Q: What does rev-vdW-DF2 + harmonic transition-state theory give for outward diffusion of O at the N-terminated ε-TaN(10-11) surface (1.2 O atoms/nm², from its most stable site up to 2.15 Å deep to that on the surface) (remark: not checked against measurements; metastable, as a structure with a displaced host atom lies lower)?
A: The log₁₀(k/s⁻¹) at 200 °C is 11.3, the log₁₀(k/s⁻¹) at 300 °C is 11.6 and the log₁₀(k/s⁻¹) at 400 °C is 11.8.

Q: What does r²SCAN+rVV10 + harmonic transition-state theory on rescaled rev-vdW-DF2 geometries and vibrations give for outward diffusion of F at the stepped Mo(321) surface (the most weakly bound atom of an adsorbed layer of 10.8 F atoms/nm² (6 per cell), with the others left on the surface, from its most stable site up to 2.15 Å deep to that on the surface) (remark: not checked against measurements; a lower route may have been missed)?
A: The log₁₀(k/s⁻¹) at 200 °C is 9.2, the log₁₀(k/s⁻¹) at 300 °C is 9.8 and the log₁₀(k/s⁻¹) at 400 °C is 10.3.

Q: What does BEEF-vdW + harmonic transition-state theory on rescaled rev-vdW-DF2 geometries and vibrations give for diffusion of subsurface N toward the stepped Rh(211) surface (N coverage 9.9 atoms/nm² (7 per cell), most weakly bound atom moving from its most stable subsurface site (depth ≤ 2.15 Å) to its most stable surface site, the rest staying adsorbed) (remark: not checked against measurements; a whole plane shifted sideways, so it may depend on the slab's size)?
A: The log₁₀(k/s⁻¹) at 200 °C is 5.7, the log₁₀(k/s⁻¹) at 300 °C is 7.0 and the log₁₀(k/s⁻¹) at 400 °C is 7.9.

Q: What does transition-state theory on r²SCAN+rVV10 give for the reaction Al-O + H2 → Al-H + H-O of one molecule with one Al-O bond in amorphous HfAl2O5 (at one 1.82 Å bond picked as typical, with the attacked Al bonded to 5 O, and the leaving O to 3 Al at angles of 98° and 132° to the bond) (remark: not checked against measurements; a learned potential made the glass; other bonds change too; the search is unsure in glasses with a metal; the attacked bond doesn't fully break; no tunnelling or back reaction)?
A: The common logarithm of the rate constant in s⁻¹ at T = 400 °C, given a molecule neighboring the bond is 2.6, the reaction rate per bond at 400 °C in equilibrium with a gas reservoir at 1 bar (log10 of the value in s⁻¹) is -13.6, the common logarithm of the rate constant in s⁻¹ at T = 900 °C, given a molecule neighboring the bond is 6.9 and the reaction rate per bond at 900 °C in equilibrium with a gas reservoir at 1 bar (log10 of the value in s⁻¹) is -5.1.

Q: What does BEEF-vdW + harmonic transition-state theory on rescaled rev-vdW-DF2 geometries and vibrations give for N diffusion into the Al-terminated γ-TiAl(110) surface (indices of the four-atom cell, the most weakly bound atom of an adsorbed layer of 4.4 N atoms/nm² (3 per cell), with the others left on the surface, from its most stable site up to 2.15 Å deep to that 2.15 to 5 Å deep) (remark: not checked against measurements; the shallow and deep sites lie at nearly one depth)?
A: The log₁₀(k/s⁻¹) at 200 °C is -8.3, the log₁₀(k/s⁻¹) at 300 °C is -4.6 and the log₁₀(k/s⁻¹) at 400 °C is -1.9.

Q: What does transition-state theory on r²SCAN+rVV10 give for the reaction Ge-Ge + NH3 → Ge-NH2 + H-Ge of one molecule with one Ge-Ge bond in GeSe with an amorphous structure (at one 2.5 Å bond picked for a low transition state and for a low product, with the attacked Ge bonded to 3 Se and 1 Ge, and the leaving Ge to 4 Ge at angles of 82°, 107° and 112° to the bond) (remark: not checked against measurements; a learned potential made the glass; may be several orders of magnitude too high; no tunnelling or back reaction)?
A: The common logarithm of the rate constant in s⁻¹ at T = 25 °C, given a molecule neighboring the bond is -3.0 and the reaction rate per bond at 25 °C in equilibrium with a gas reservoir at 1 bar (log10 of the value in s⁻¹) is -10.9.

Q: What does transition-state theory on r²SCAN+rVV10 give for the reaction Si-O + NH3 → Si-NH2 + H-O of one molecule with one Si-O bond in TiSi2O6 with an amorphous structure (one typical bond, r(Si–O) = 1.6 Å, CN(attacked Si) = 4 O, CN(leaving O) = 1 Si + 2 Ti, θ at O = 100°, 151° relative to the bond) (remark: not checked against measurements; a learned potential made the glass; other bonds change too; may be several orders of magnitude too high; the search is unsure in glasses with a metal; includes the molecule's move from another atom, where it may react more easily; the attacked bond doesn't fully break; no tunnelling or back reaction)?
A: The common logarithm of the rate constant in s⁻¹ at T = 25 °C, given a molecule neighboring the bond is -20.6.

Task: estimate the transition-state theory on r²SCAN+rVV10 result for the reaction Si-O + H2S → Si-SH + H-O of one molecule with one Si-O bond in porous carbon-doped oxide (SiCOH) with a methyl-to-silicon ratio of 2:3 (Si27C18O45H54 supercell) (a single 1.63 Å bond, picked for its low TS energy, between the attacked Si (bound to 3 O, 1 C) and the leaving O (bound to 2 Si, bond angle 144°)) (remark: not checked against measurements; the glass is a bond-switching model; may be several orders of magnitude too high; rough, as the saddle's unstable mode wasn't resolved; no tunnelling or back reaction).
Answer: common logarithm of the rate constant in s⁻¹ at T = 25 °C, given a molecule neighboring the bond -18.0 and reaction rate per bond at 25 °C in equilibrium with a gas reservoir at 1 bar (log10 of the value in s⁻¹) -21.6

Q: What does transition-state theory on r²SCAN+rVV10 give for the reaction Hf-O + H2S → Hf-SH + H-O of one molecule with one Hf-O bond in HfO2 with an amorphous structure (at a typical 2.01 Å bond making Hf–O–Hf angles of 104° and 137°, target Hf bonded to 5 O, leaving O to 3 Hf) (remark: not checked against measurements; a learned potential made the glass; other bonds change too; the search is unsure in glasses with a metal; the attacked bond doesn't fully break; no tunnelling or back reaction)?
A: The common logarithm of the rate constant in s⁻¹ at T = 400 °C, given a molecule neighboring the bond is 12.3, the reaction rate per bond at 400 °C in equilibrium with a gas reservoir at 1 bar (log10 of the value in s⁻¹) is -32.9, the common logarithm of the rate constant in s⁻¹ at T = 900 °C, given a molecule neighboring the bond is 12.6 and the reaction rate per bond at 900 °C in equilibrium with a gas reservoir at 1 bar (log10 of the value in s⁻¹) is -17.2.

Q: What does rev-vdW-DF2 + harmonic transition-state theory give for outward diffusion of B at the Cu(110) surface (1.8 B atoms/nm², from its most stable site 2.15 to 4.3 Å deep to that up to 2.15 Å deep) (remark: not checked against measurements)?
A: The log₁₀(k/s⁻¹) at 200 °C is 9.0, the log₁₀(k/s⁻¹) at 300 °C is 9.8 and the log₁₀(k/s⁻¹) at 400 °C is 10.3.

Task: estimate the transition-state theory on r²SCAN+rVV10 result for the reaction Si-C + H2 → Si-H + H-C of one molecule with one Si-C bond in amorphous SiCN:H with a hydrogen content of 21 at.% (simulation cell Si46N32C26H28) (2.09 Å bond selected for a low-energy activated complex, first shell of 2 N and 2 C for the attacked Si, 1 H and 3 Si for the leaving C, Si–C–neighbor angles 101°, 111°, 129°) (remark: not checked against measurements; the glass is a bond-switching model; other bonds change too; this glass's gap and easiest reactions may be those of defects; may be several orders of magnitude too high; no tunnelling or back reaction).
Answer: common logarithm of the rate constant in s⁻¹ at T = 25 °C, given a molecule neighboring the bond 0.4 and reaction rate per bond at 25 °C in equilibrium with a gas reservoir at 1 bar (log10 of the value in s⁻¹) -21.1

Q: What does r²SCAN+rVV10 + harmonic transition-state theory on rescaled rev-vdW-DF2 geometries and vibrations give for near-surface O out-diffusion in Ru(10-10) (14.4 at./nm² of adsorbed O (10 per simulation cell), weakest-bound atom migrating from the deeper (2.15–4.3 Å) to the shallower (≤ 2.15 Å) subsurface region, most stable site in each, others as surface spectators) (remark: not checked against measurements)?
A: The log₁₀(k/s⁻¹) at 200 °C is -1.8, the log₁₀(k/s⁻¹) at 300 °C is 0.8 and the log₁₀(k/s⁻¹) at 400 °C is 2.7.

Q: What does transition-state theory on r²SCAN+rVV10 give for the reaction Ge-S + H2 → Ge-H + H-S of one molecule with one Ge-S bond in GeS2 with an amorphous structure (a single typical 2.22 Å bond between the attacked Ge (bound to 4 S) and the leaving S (bound to 2 Ge, bond angle 106°)) (remark: not checked against measurements; a learned potential made the glass; may be several orders of magnitude too high; no tunnelling or back reaction)?
A: The common logarithm of the rate constant in s⁻¹ at T = 25 °C, given a molecule neighboring the bond is -23.7 and the reaction rate per bond at 25 °C in equilibrium with a gas reservoir at 1 bar (log10 of the value in s⁻¹) is -26.8.

Task: estimate the rev-vdW-DF2 + harmonic transition-state theory result for outward diffusion of O at the Si-terminated C49-TiSi2(021) surface (axes a < c < b, the most weakly bound atom of an adsorbed layer of 4.9 O atoms/nm² (4 per cell), with the others left on the surface, from its most stable site up to 2.37 Å deep to that on the surface) (remark: not checked against measurements; the real surface would probably be partly covered by its own adatoms).
Answer: log₁₀(k/s⁻¹) at 200 °C 10.6, log₁₀(k/s⁻¹) at 300 °C 11.0 and log₁₀(k/s⁻¹) at 400 °C 11.3

Task: estimate the BEEF-vdW + harmonic transition-state theory on rescaled rev-vdW-DF2 geometries and vibrations result for P in-diffusion at the Mo/Si-terminated tetragonal MoSi2(110) surface (P coverage 1.9 nm⁻², inward, lowest-energy surface site → lowest-energy site at 2.15–4.3 Å depth) (remark: not checked against measurements; a lower route may have been missed; the saddle leads to a state with a displaced host atom).
Answer: log₁₀(k/s⁻¹) at 200 °C -63.2, log₁₀(k/s⁻¹) at 300 °C -50.1 and log₁₀(k/s⁻¹) at 400 °C -40.8

Q: What does rev-vdW-DF2 + harmonic transition-state theory give for inward diffusion of P at the TiN(100) surface (1.4 P atoms/nm², from its most stable site on the surface to that 2.15 to 4.3 Å deep) (remark: not checked against measurements; the saddle leads to a state with a displaced host atom)?
A: The log₁₀(k/s⁻¹) at 200 °C is -87.7, the log₁₀(k/s⁻¹) at 300 °C is -70.3 and the log₁₀(k/s⁻¹) at 400 °C is -58.1.